CaSb2S4 in P1, neutral S vacancy defect (Vac(S)) (site 5 of 8), 28-atom cell by DFT (PBEsol) => average outward relaxation of the first-neighbor shell around the defect -0.023 Å, maximum atomic displacement in the host lattice 1.254 Å
Sr2CaGa2Ge2 in Immm, neutral Ca-on-Sr antisite, 35-atom cell by r2SCAN meta-GGA => average outward relaxation of the first-neighbor shell around the defect -0.035 Å, maximum atomic displacement in the host lattice 0.051 Å
magnesium oxide (MgO) in Ibam, neutral O vacancy defect (Vac(O)) (site 1 of 3), 48-atom cell by r2SCAN meta-GGA => average outward relaxation of the first-neighbor shell around the defect 0.019 Å, maximum atomic displacement in the host lattice 0.043 Å
PbCd2Hg2Se5 in P1, neutral Se vacancy defect (Vac(Se)) (next to 1 Cd, 1 Hg and 2 Pb), 30-atom cell by DFT (PBEsol) => average outward relaxation of the first-neighbor shell around the defect -0.588 Å, maximum atomic displacement in the host lattice 1.912 Å
Sc3AsTe2 in C2/c, neutral Sc vacancy (site 1 of 2), 36-atom cell by r2SCAN meta-GGA => average outward relaxation of the first-neighbor shell around the defect -0.001 Å, maximum atomic displacement in the host lattice 0.134 Å
Cd2HgSeTe2 in P3m1, neutral Hg vacancy (site 1 of 2), 36-atom cell by r2SCAN meta-GGA => average outward relaxation of the first-neighbor shell around the defect -0.281 Å, maximum atomic displacement in the host lattice 0.286 Å
Sc6Sn2O in Fm-3m, neutral Sn vacancy defect (Vac(Sn)), 36-atom cell by r2SCAN meta-GGA => average outward relaxation of the first-neighbor shell around the defect 0.046 Å, maximum atomic displacement in the host lattice 0.091 Å
IrCo3Ag3Cu in P-4m2, neutral antisite Ag on the Ir sublattice (Ag(Ir)), 32-atom cell by DFT (PBEsol) => average outward relaxation of the first-neighbor shell around the defect 0.037 Å, maximum atomic displacement in the host lattice 0.118 Å
TiNbW4N6 in Pmm2, neutral Ti vacancy, 48-atom cell by r2SCAN meta-GGA => average outward relaxation of the first-neighbor shell around the defect 0.080 Å, maximum atomic displacement in the host lattice 0.097 Å
Rb5H3Cl2 in C2/m, neutral Rb vacancy defect (Vac(Rb)) (12-fold site), 30-atom cell by r2SCAN meta-GGA => average outward relaxation of the first-neighbor shell around the defect 0.177 Å, maximum atomic displacement in the host lattice 0.353 Å
Ga6AlN3P4 in R3m, neutral antisite N on the P sublattice (N(P)) (site 2 of 4), 56-atom cell by r2SCAN meta-GGA => average outward relaxation of the first-neighbor shell around the defect -0.267 Å, maximum atomic displacement in the host lattice 0.358 Å
GaGeSe in R-3m, neutral antisite Ga on the Ge sublattice (Ga(Ge)), 24-atom cell by r²SCAN+D3(BJ) => average outward relaxation of the first-neighbor shell around the defect 0.014 Å, maximum atomic displacement in the host lattice 0.088 Å
Cs2PbSn2Te4 in C2/m, neutral antisite Sn on the Te sublattice (Sn(Te)) (5-fold site), 27-atom cell by HSE06 hybrid DFT => average outward relaxation of the first-neighbor shell around the defect -0.029 Å, maximum atomic displacement in the host lattice 0.084 Å
YCo4Ni8 in C2/m, neutral Ni vacancy defect (Vac(Ni)) (14-fold site), 26-atom cell by r2SCAN meta-GGA => average outward relaxation of the first-neighbor shell around the defect -0.010 Å, maximum atomic displacement in the host lattice 0.172 Å
ordered Sn0.25Si0.75 in P-4m2, neutral Si vacancy defect (Vac(Si)) (site 3 of 5), 24-atom cell by r2SCAN meta-GGA => average outward relaxation of the first-neighbor shell around the defect -0.327 Å, maximum atomic displacement in the host lattice 1.105 Å
Ga6N3P2As in Pm, neutral N vacancy defect (Vac(N)) (site 2 of 3), 24-atom cell by r2SCAN meta-GGA => average outward relaxation of the first-neighbor shell around the defect 0.014 Å, maximum atomic displacement in the host lattice 0.382 Å
GeSi3C3Sn in P1, neutral Si vacancy defect (Vac(Si)) (site 6 of 6), 32-atom cell by r2SCAN meta-GGA => average outward relaxation of the first-neighbor shell around the defect 0.255 Å, maximum atomic displacement in the host lattice 0.279 Å
Ca2CoNi3As4 in P-4m2, neutral antisite Co on the As sublattice (Co(As)) (site 1 of 3), 30-atom cell by DFT (PBEsol) => average outward relaxation of the first-neighbor shell around the defect 0.002 Å, maximum atomic displacement in the host lattice 0.163 Å
ordered CsSrP0.5As0.5 in P4mm, neutral antisite P on the As sublattice (P(As)), 24-atom cell by r2SCAN meta-GGA => average outward relaxation of the first-neighbor shell around the defect -0.029 Å, maximum atomic displacement in the host lattice 0.092 Å
Sc3Ir2Co in P-3m1, neutral Ir vacancy defect (Vac(Ir)) (site 1 of 3), 36-atom cell by r2SCAN meta-GGA => average outward relaxation of the first-neighbor shell around the defect -0.043 Å, maximum atomic displacement in the host lattice 0.056 Å
Ge2VF8 in C2/m, neutral F vacancy defect (Va(F)) (next to 1 Ge and 1 V), 33-atom cell by rVV10 => average outward relaxation of the first-neighbor shell around the defect 0.297 Å, maximum atomic displacement in the host lattice 1.585 Å
Y2Pd3CuGa4 in P-4m2, neutral Y vacancy, 30-atom cell by r2SCAN meta-GGA => average outward relaxation of the first-neighbor shell around the defect -0.004 Å, maximum atomic displacement in the host lattice 0.125 Å
FePt4PdP in P4/mmm, neutral antisite Pt on the Pd sublattice (Pt(Pd)), 28-atom cell by r2SCAN meta-GGA (remark: not the ground state) => average outward relaxation of the first-neighbor shell around the defect 0.000 Å, maximum atomic displacement in the host lattice 0.021 Å
Ta3Pd2 in I4/mmm, neutral Ta vacancy defect (Vac(Ta)) (next to 2 Pd and 12 Ta), 25-atom cell by r2SCAN meta-GGA => average outward relaxation of the first-neighbor shell around the defect -0.034 Å, maximum atomic displacement in the host lattice 0.084 Å